According to GGA-PBEsol, GeSi8C (R3m) has a formation enthalpy of 0.20 eV atom⁻¹. According to GGA-PBEsol, SnFeSc3 (Pm-3m) has a formation enthalpy of -0.22 eV atom⁻¹.